Simulation summary

Sr3Mn2ScO9 [P-3m1] was studied in r2SCAN+U, where its ε2^inter(0.5 eV) equals 6.0, its ε2^inter(0.75 eV) equals 2.0, its ε2^inter(1 eV) equals 0.86, its ε2^inter(1.25 eV) equals 0.29, its ε2^inter(1.5 eV) equals 0.07 and its ε2^inter(2 eV) equals 0.01.
LaMg7Cu5 [Imm2] was studied in r²SCAN, where its ε2^inter(3 eV) equals 8.6 and its ε2^inter(5 eV) equals 4.0.